DFT results

formula & symmetry & method & calculated energy band gap [eV] \\
\hline
AuSbTe2 & Amm2 & hybrid DFT (HSE06) & 0.00 \\